DFT results

Q: What does transition-state theory on rev-vdW-DF2//r2SCAN+rVV10 give for the reaction Ru(EtCp)2 → C14H17Ru* + H* (by C-H scission, on the surface's metal atoms; Ru(EtCp)2 = bis(ethylcyclopentadienyl)ruthenium) at a full inhibitor layer of pentanenitrile (bound by BuCN → C5H8N* + ½ H2; 2.8 per nm²), less one molecule per cell, on bare TiN(100) slab (1.78 nm² supercell, gas pressure 10 Pa) (remark: not checked against measurements; assumes that the H is carried off; its electronic state is in doubt; no saddle was found; other bonds change too; the products lie above the transition state; with estimated vibrations)?
A: The log₁₀ of the net reaction rate per surface site (s⁻¹) at 150 °C, side reactions ignored is -4.2, the log₁₀ of the net reaction rate per surface site (s⁻¹) at 250 °C, side reactions ignored is -3.4 and the log₁₀ of the net reaction rate per surface site (s⁻¹) at 350 °C, side reactions ignored is -3.0.

Q: What does transition-state theory on HSE06-D3(BJ)//r2SCAN+rVV10 give for the reaction O-[C3H9Si]* + Ni(dmap)2 → O-Ni(dmap)* + [C3H9Si]dmap (Ni(dmap)2 = bis(1-dimethylamino-2-propoxo)nickel) at a full inhibitor layer of (dimethylamino)trimethylsilane (bound by SiMe3(NMe2) + H* → SiC3H9* + C2H7N; 2.8 per nm²) on OH-terminated amorphous SiO$_2$ (4.1 OH nm⁻²) (1.45 nm² supercell, gas pressure 10 Pa) (remark: not checked against measurements; a higher saddle may lie on the way; crowded by its periodic images; one patch of a glass that a learned potential made; the slab has a lower form; with estimated vibrations)?
A: The log₁₀ of the net reaction rate per surface site (s⁻¹) at 150 °C, side reactions ignored is -31.0, the log₁₀ of the net reaction rate per surface site (s⁻¹) at 250 °C, side reactions ignored is -26.1 and the log₁₀ of the net reaction rate per surface site (s⁻¹) at 350 °C, side reactions ignored is -22.7.

Q: What does transition-state theory on HSE06-D3(BJ)//r2SCAN+rVV10 give for the reaction [C3H3N2]H* + HfCl4 → [C3H3N2]HfCl3* + HCl at a full inhibitor layer of imidazole (bound by imidazole + OH* → C3H3N2* + H2O; 3.3 per nm²) on OH-terminated amorphous HfO$_2$ (6.7 OH nm⁻²) (1.19 nm² supercell, gas pressure 10 Pa) (remark: not checked against measurements; an unconfirmed saddle; one patch of a glass that a learned potential made; with estimated vibrations)?
A: The log₁₀ of the net reaction rate per surface site (s⁻¹) at 150 °C, side reactions ignored is -14.3, the log₁₀ of the net reaction rate per surface site (s⁻¹) at 250 °C, side reactions ignored is -9.0 and the log₁₀ of the net reaction rate per surface site (s⁻¹) at 350 °C, side reactions ignored is -5.5.

Q: What does transition-state theory on r2SCAN+rVV10 give for the reaction O-H* + Ru(tmm)(CO)3 → O-Ru(CO)3(tmm·H)* (Ru(tmm)(CO)3 = tricarbonyl(trimethylenemethane)ruthenium) at a full inhibitor layer of aniline (bound by aniline + OH* → C6H6N* + H2O; 2.7 per nm²) on amorphous MoO3 with 4.1 OH per nm² (a model of molybdenum's native oxide) (1.46 nm² cell, gas at 10 Pa) (remark: not checked against measurements; a structure isn't fully relaxed; a surface atom is drawn up, over an unknown barrier; from a constrained structure, not a true saddle; one patch of a glass that a learned potential made; the product can fall back, so it assumes a further step that takes 1 s; with estimated vibrations)?
A: The log₁₀ of the net reaction rate per surface site (s⁻¹) at 150 °C, side reactions ignored is -16.1, the log₁₀ of the net reaction rate per surface site (s⁻¹) at 250 °C, side reactions ignored is -15.6 and the log₁₀ of the net reaction rate per surface site (s⁻¹) at 350 °C, side reactions ignored is -15.2.

Task: estimate the transition-state theory on optB88-vdW//r2SCAN+rVV10 result for the reaction [C6H17N2Si]* + Ru(tmm)(CO)3 → [C6H17N2Si]Ru(tmm)(CO)2* + CO (Ru(tmm)(CO)3 = tricarbonyl(trimethylenemethane)ruthenium) at a full inhibitor layer of bis(dimethylamino)dimethylsilane (bound by SiMe2(NMe2)2 → SiC6H17N2* + ½ H2; 2.0 per nm²) on clean Mo(110) (1.54 nm² supercell, gas pressure 10 Pa) (remark: not checked against measurements; an upper limit; from a constrained structure, not a true saddle; the final products' energy is unknown; the true top may be higher; with estimated vibrations).
Answer: log₁₀ of the net reaction rate per surface site (s⁻¹) at 150 °C, side reactions ignored -17.2, log₁₀ of the net reaction rate per surface site (s⁻¹) at 250 °C, side reactions ignored -14.5 and log₁₀ of the net reaction rate per surface site (s⁻¹) at 350 °C, side reactions ignored -12.6

Task: estimate the transition-state theory on optB88-vdW//r2SCAN+rVV10 result for the reaction Hf(OiPr)4 → Hf(OiPr)3* + OiPr* (Hf(OiPr)4 = tetraisopropoxohafnium) at a full inhibitor layer of acetic acid (bound by AcOH → C2H3O2* + ½ H2; 6.7 per nm²) on bare Cu(111) (1.48 nm² cell, gas at 10 Pa) (remark: not checked against measurements; a higher saddle may lie on the way; a product has no bond to the surface, and might desorb; a surface atom is drawn up, over an unknown barrier; from a constrained structure, not a true saddle; the inhibitors move aside, over an unknown barrier; the product can fall back, so it assumes a further step that takes 1 s; with estimated vibrations).
Answer: log₁₀ of the net reaction rate per surface site (s⁻¹) at 150 °C, side reactions ignored -19.1, log₁₀ of the net reaction rate per surface site (s⁻¹) at 250 °C, side reactions ignored -16.5 and log₁₀ of the net reaction rate per surface site (s⁻¹) at 350 °C, side reactions ignored -16.0

Q: What does transition-state theory on rev-vdW-DF2//r2SCAN+rVV10 give for the reaction N-H* + Hf(NMe2)4 → N-Hf(NMe2)3* + HNMe2 (Hf(NMe2)4 = tetrakis(dimethylamido)hafnium) at a full inhibitor layer of (3-aminopropyl)triethoxysilane (bound by APTES → SiC9H22NO3* + H*; 1.7 per nm²), less one molecule per cell, on NH$_2$/NH-terminated amorphous Si$_3$N$_4$ (4.3 NH$_2$/nm², 4.3 NH/nm²) (1.16 nm² supercell, gas pressure 10 Pa) (remark: not checked against measurements; its edge-sharing tetrahedra may be unusually reactive; one patch of a glass that a learned potential made; the slab has a lower form; with estimated vibrations)?
A: The log₁₀ of the net reaction rate per surface site (s⁻¹) at 150 °C, side reactions ignored is -3.1, the log₁₀ of the net reaction rate per surface site (s⁻¹) at 250 °C, side reactions ignored is -4.1 and the log₁₀ of the net reaction rate per surface site (s⁻¹) at 350 °C, side reactions ignored is -4.7.

Q: What does transition-state theory on r2SCAN+rVV10 give for the reaction O-[C3H9Si]* + Ru(EtCp)2 → O-Ru(EtCp)* + [C3H9Si]EtCp (Ru(EtCp)2 = bis(ethylcyclopentadienyl)ruthenium) at a full inhibitor layer of (dimethylamino)trimethylsilane (bound by SiMe3(NMe2) + H* → SiC3H9* + C2H7N; 3.3 per nm²), less one molecule per cell, on Si0.5Ge0.5(100), with OH on each dimer's Si and H on its Ge, on alternate sides of the row (1.22 nm² cell, gas at 10 Pa) (remark: not checked against measurements; from a constrained structure, not a true saddle; one random arrangement of the alloy; the final products' energy is unknown; with estimated vibrations)?
A: The log₁₀ of the net reaction rate per surface site (s⁻¹) at 150 °C, side reactions ignored is -55.3, the log₁₀ of the net reaction rate per surface site (s⁻¹) at 250 °C, side reactions ignored is -45.1 and the log₁₀ of the net reaction rate per surface site (s⁻¹) at 350 °C, side reactions ignored is -38.2.

Q: What does transition-state theory on r2SCAN+rVV10 give for the reaction C6H18NSi2* → CH2* + C5H16NSi2* at a full inhibitor layer of hexamethyldisilazane (bound by SiMe3(NHSiMe3) → Si2C6H18N* + ½ H2; 2.0 per nm²) on clean W(110) (slab cell with a surface area of 1.48 nm²) (remark: this method missed its lab check on layers' densities and losses; faster ways of decomposing weren't searched; some of the layer's molecules broke further as it was packed; the product can fall back, so it assumes a further step that takes 1 s; the products may lie far above their lowest places; with estimated vibrations)?
A: The log₁₀ of the net reaction rate per surface site (s⁻¹) at 150 °C, side reactions ignored is 2.7, the log₁₀ of the net reaction rate per surface site (s⁻¹) at 250 °C, side reactions ignored is 2.1, the log₁₀ of the net reaction rate per surface site (s⁻¹) at 350 °C, side reactions ignored is 1.6 and the log₁₀ of the net reaction rate per surface site (s⁻¹) at 450 °C, side reactions ignored is 1.3.

Q: What does transition-state theory on r2SCAN+rVV10 give for the reaction Hf(NEtMe)4 → Hf(NEtMe)3* + NEtMe* (Hf(NEtMe)4 = tetrakis(ethylmethylamido)hafnium) on amorphous Al$_2$O$_3$ slab terminated by 7.2 F per nm² (2.22 nm² supercell, gas pressure 10 Pa) (remark: this method missed its lab check on sticking probabilities; includes a rearrangement of the surface; one patch of a glass that a learned potential made; the slab has a lower form)?
A: The log₁₀ of the net reaction rate per surface site (s⁻¹) at 150 °C, side reactions ignored is 2.2, the log₁₀ of the net reaction rate per surface site (s⁻¹) at 250 °C, side reactions ignored is 3.8, the log₁₀ of the net reaction rate per surface site (s⁻¹) at 350 °C, side reactions ignored is 4.0 and the log₁₀ of the net reaction rate per surface site (s⁻¹) at 450 °C, side reactions ignored is 4.0.

Task: estimate the transition-state theory on r2SCAN+rVV10 result for the reaction Cu(dmap)2 → C10H23CuN2O2* + H* (by C-H scission; Cu(dmap)2 = bis(1-dimethylamino-2-propoxo)copper) on clean Ru(0001) (1.57 nm² supercell, gas pressure 10 Pa) (remark: this method missed its lab check on sticking probabilities; assumes that the H is carried off; other bonds change too; the adsorbed molecule has a nearly broken bond).
Answer: log₁₀ of the net reaction rate per surface site (s⁻¹) at 150 °C, side reactions ignored 4.2, log₁₀ of the net reaction rate per surface site (s⁻¹) at 250 °C, side reactions ignored 4.1, log₁₀ of the net reaction rate per surface site (s⁻¹) at 350 °C, side reactions ignored 4.1 and log₁₀ of the net reaction rate per surface site (s⁻¹) at 450 °C, side reactions ignored 4.1

Q: What does transition-state theory on rev-vdW-DF2//r2SCAN+rVV10 give for the reaction [C2H5O]* + Hf(NMe2)4 → NMe2* + [C2H5O]Hf(NMe2)3 (Hf(NMe2)4 = tetrakis(dimethylamido)hafnium) at a full inhibitor layer of ethanol (bound by EtOH + OH* → C2H5O* + H2O; 5.7 per nm²), less one molecule per cell, on wurtzite CoO(0001) with 5.7 bridging OH per nm² (a model of cobalt's native oxide) (1.40 nm² cell, gas at 10 Pa) (remark: not checked against measurements; from a constrained structure, not a true saddle; in the adsorbed product the ligand only bridges to the surface; other bonds change too; this method nearly closes the oxide's gap; with estimated vibrations)?
A: The log₁₀ of the net reaction rate per surface site (s⁻¹) at 150 °C, side reactions ignored is -15.2, the log₁₀ of the net reaction rate per surface site (s⁻¹) at 250 °C, side reactions ignored is -13.3 and the log₁₀ of the net reaction rate per surface site (s⁻¹) at 350 °C, side reactions ignored is -12.0.

Task: estimate the transition-state theory on ωB97M-V//r2SCAN+rVV10 result for the reaction C2H5O* + H2O → EtOH + OH* at a full inhibitor layer of ethanol (bound by EtOH + OH* → C2H5O* + H2O; 4.5 per nm²) on hydroxylated monoclinic ZrO$_2$ (-111) surface with a bridging OH density of 4.5 nm⁻² (1.33 nm² supercell, gas pressure 10 Pa) (remark: r2SCAN+rVV10 missed its lab check on layers' densities and losses; a lower path may exist; other bonds change too).
Answer: log₁₀ of the net reaction rate per surface site (s⁻¹) at 150 °C, side reactions ignored -0.2, log₁₀ of the net reaction rate per surface site (s⁻¹) at 250 °C, side reactions ignored 2.1, log₁₀ of the net reaction rate per surface site (s⁻¹) at 350 °C, side reactions ignored 2.3 and log₁₀ of the net reaction rate per surface site (s⁻¹) at 450 °C, side reactions ignored 2.2

Q: What does transition-state theory on optB88-vdW//r2SCAN+rVV10 give for the reaction Si-H* + HfCp(NMe2)3 → Si-Hf(C5H5)(NMe2)2* + HNMe2 (HfCp(NMe2)3 = (cyclopentadienyl)tris(dimethylamido)hafnium) on NH$_2$- and H-passivated Si(100)-(2×1) with one of each on every dimer and the NH$_2$ groups lined up on a single side of the row (1.18 nm² supercell, gas pressure 10 Pa) (remark: r2SCAN+rVV10 missed its lab check on sticking probabilities; a lower path may exist; with estimated vibrations)?
A: The log₁₀ of the net reaction rate per surface site (s⁻¹) at 150 °C, side reactions ignored is -4.8, the log₁₀ of the net reaction rate per surface site (s⁻¹) at 250 °C, side reactions ignored is -4.9, the log₁₀ of the net reaction rate per surface site (s⁻¹) at 350 °C, side reactions ignored is -4.9 and the log₁₀ of the net reaction rate per surface site (s⁻¹) at 450 °C, side reactions ignored is -4.9.

Q: What does transition-state theory on rev-vdW-DF2//r2SCAN+rVV10 give for the reaction O-H* + HfCl4 → O-HfCl3* + HCl at a full inhibitor layer of trimethoxy(propyl)silane (bound by Si(nPr)(OMe)3 + H* → SiC5H13O2* + CH4O; 2.0 per nm²), less one molecule per cell, on amorphous WO$_3$ with 4.1 OH/nm² (model of the native oxide on W) (1.46 nm² supercell, gas pressure 10 Pa) (remark: not checked against measurements; an unconfirmed saddle; one patch of a glass that a learned potential made; other bonds change too; with estimated vibrations)?
A: The log₁₀ of the net reaction rate per surface site (s⁻¹) at 150 °C, side reactions ignored is -2.2, the log₁₀ of the net reaction rate per surface site (s⁻¹) at 250 °C, side reactions ignored is -0.4 and the log₁₀ of the net reaction rate per surface site (s⁻¹) at 350 °C, side reactions ignored is -0.4.

Q: What does transition-state theory on optB88-vdW//r2SCAN+rVV10 give for the reaction O-H* + Ru(cymene)(chd) → O-Ru(chd)(cymene·H)* (Ru(cymene)(chd) = (1,3-cyclohexadiene)(p-cymene)ruthenium) on OH-terminated amorphous Ta$_2$O$_5$ (4.7 OH nm⁻²) (1.27 nm² supercell, gas pressure 10 Pa) (remark: r2SCAN+rVV10 missed its lab check on sticking probabilities; a lower path may exist; one patch of a glass that a learned potential made; the product can fall back, so it assumes a further step that takes 1 s; the slab has a lower form; with estimated vibrations)?
A: The log₁₀ of the net reaction rate per surface site (s⁻¹) at 150 °C, side reactions ignored is -12.3, the log₁₀ of the net reaction rate per surface site (s⁻¹) at 250 °C, side reactions ignored is -10.9, the log₁₀ of the net reaction rate per surface site (s⁻¹) at 350 °C, side reactions ignored is -11.7 and the log₁₀ of the net reaction rate per surface site (s⁻¹) at 450 °C, side reactions ignored is -12.4.